Simulation summary

Crystal; Space group; System; Method; Result; experiment
GaP; -; (110) surface; r²SCAN; valence band maximum below the vacuum level 5.54 eV; ionisation energy 5.98 eV (single crystal, (110) face, 1x1 surface)
Sc6Co2Ru; Immm; -; Meep, on r2SCAN; "WGP extinction ratio at 193 nm 10.3 dB; wire grid polarizer transmission (193 nm) 26 %"; -